Calculated properties

We ran transition-state theory on HSE06-D3(BJ)//r2SCAN+rVV10 on the reaction [C2H3O2]* + HfCp(OMe)3 → OMe* + [C2H3O2]Hf(C5H5)(OMe)2 (HfCp(OMe)3 = (cyclopentadienyl)trimethoxohafnium) at a full inhibitor layer of acetic acid (bound by AcOH + NH2* → C2H3O2* + NH3; 4.3 per nm²), less one molecule per cell, on amorphous Si3N4, surface groups: 4.3 NH2/nm² + 4.3 NH/nm² (lateral cell area 1.16 nm², under 10 Pa of gas) (remark: not checked against measurements; its edge-sharing tetrahedra may be unusually reactive; one patch of a glass that a learned potential made; the slab has a lower form; with estimated vibrations) and found that its log k (base 10, k in s⁻¹) for the surface reaction from the adsorbed state at 250 °C is -9.3.